First-principles data

Q: What does SevenNet-0 (machine-learned potential) give for zinc blende SiGe (+2% equibiaxial strain in (110))?
A: The E_strain is 6.692 meV/atom and the half-trace of the in-plane stress tensor (compression negative) is 2.415 GPa.

Q: What does PET-OMAD-S (machine-learned potential) give for WSnO4 in Pnna (+1.5% equibiaxial strain in (100))?
A: The E_strain is 3.049 meV/atom and the half-trace of the in-plane stress tensor (compression negative) is 2.381 GPa.

Q: What does PET-OMAD-S (machine-learned potential) give for Li3BrICl in Cc (-0.75% biaxial strain in the (100) plane)?
A: The E_strain is 0.291 meV/atom and the half-trace of the in-plane stress tensor (compression negative) is -0.257 GPa.

Task: estimate the PBEsol result for CdAlAsSe in R3m (-2% equibiaxial strain in (0001)).
Answer: E_strain 7.458 meV/atom and half-trace of the in-plane stress tensor (compression negative) -2.402 GPa

Q: What does PBEsol give for B2NP in R3m (+3% biaxial strain in the (10-10) plane)?
A: The E_strain is 25.86 meV/atom and the half-trace of the in-plane stress tensor (compression negative) is 15.19 GPa.

Q: What does PET-OMat-S (machine-learned potential) give for MgZnSe2 in R3m (-1.5% equibiaxial strain in (0001))?
A: The E_strain is 3.517 meV/atom and the half-trace of the in-plane stress tensor (compression negative) is -1.511 GPa.

Task: estimate the PBEsol result for Lu2Ti2O7 in C2/m (-3% uniaxial strain along [001]).
Answer: E_strain 4.834 meV/atom and uniaxial stress (tension positive) -3.584 GPa

Task: estimate the PBEsol result for Cs2K2Mg4SbAs3 in I4mm (+1.5% equibiaxial strain in (001)).
Answer: E_strain 2.092 meV/atom and half-trace of the in-plane stress tensor (compression negative) 0.733 GPa

Q: What does PBEsol give for AgIn2PSe2 in I-4m2 (-1% biaxial strain in the (001) plane)?
A: The E_strain is 0.963 meV/atom and the half-trace of the in-plane stress tensor (compression negative) is -0.584 GPa.

Task: estimate the r2SCAN result for BaGa in R-3m (+1.5% uniaxial strain along [11-20]).
Answer: E_strain 1.295 meV/atom and uniaxial stress (tension positive) 0.748 GPa

Task: estimate the PET-MAD-S 1.6+D3(BJ) (machine-learned potential) result for AuPS2 in Pm (+2% biaxial strain in the (100) plane, other dimensions held).
Answer: E_strain 5.884 meV/atom and half-trace of the in-plane stress tensor (compression negative) 2.064 GPa

Task: estimate the r2SCAN result for delafossite YCuO2 in R-3m (+2% equibiaxial strain in (11-20)).
Answer: E_strain 9.895 meV/atom and half-trace of the in-plane stress tensor (compression negative) 5.095 GPa